Calculated properties

bilayer of GaSe-type Ga2SSe (S-Ga-Ga-Se from the bottom) on GaSe midway between AbbA BccB and AbbA CaaC stacking, sites lettered from the bottom, anions in capitals, strained to a common lattice by optB86b-vdW (remark: not checked against measurements) → electrostatic potential step (vacuum above minus below) 249.2 mV
HfZrO4 (HZO) (space group Pc), sulfur-for-oxygen substitution (S_O), polar orthorhombic phase, Hf and Zr in alternate (001) planes, charge -1, spin 1/2, on the O site with 1 Hf and 2 Zr at a mean 2.11 Å, about C1 symmetry, nucleus: O with 2 Zr at 2.13 to 2.14 Å and 2 Hf at 2.15 to 2.20 Å, 2.13 Å from the atom with the most spin by HSE06 → principal ¹⁷O hyperfine value (smallest in size) 5.98 MHz, principal ¹⁷O hyperfine value (middle in size) 8.03 MHz, principal ¹⁷O hyperfine value (largest in size) -10.6 MHz, core-polarization part of the isotropic ¹⁷O hyperfine coupling 2.71 MHz
monoclinic gallium(III) oxide, complex of the hydrogen interstitial and a lithium-for-gallium substitution (H_i–Li_Ga), charge 0, spin 1/2, on the Ga site with 4 O at a mean 1.84 Å, about C1 symmetry, nucleus: Ga with 4 O at 1.82 to 1.89 Å, 1.89 Å from the atom with the most spin by PBEsol on HSE06 geometries (remark: the isotropic part lacks core polarization) → isotropic ⁶⁹Ga hyperfine coupling a -66.5 MHz, axial ⁶⁹Ga hyperfine coupling b (A∥ = a + 2b) 1.38 MHz
hydroxylated (111) surface of bixbyite-type In2O3 with a bridging OH coverage of 3.4 nm⁻², surface O atom (bonded to H and In, and to Si of the adsorbate; 0.8 Å above the adsorbate-free surface's top heavy atom) beside the adsorbed product of the step O-H* + Si2Cl6 → O-Si(SiCl3)Cl2* + HCl (SiCl3 = trichlorosilyl), coverage 0.56 per nm² by HSE06 ΔSCF on r2SCAN+rVV10 geometries (remark: its lab check passed, but had no case like this; the product may have lower forms) → core-level O 1s binding energy (from the vacuum level of the adsorbate-free surface, calibrated to one measured line) 536.40 eV, core-level O 1s binding-energy shift (relative to the substrate's own line) 2.58 eV